Compound; Symmetry; Method; Plasma frequency [eV]; Rms Fermi velocity [×10⁵ m/s]; Resistivity times mean free path [×10⁻¹⁶ Ω m²]; Lowest plasma frequency [eV]; Highest plasma frequency [eV]; Resistivity times mean free path along best axis [×10⁻¹⁶ Ω m²]
K2Pu2Cl7; Cmmm; r2SCAN+U; 0.28; 0.35; 231; 0.05; 0.42; 123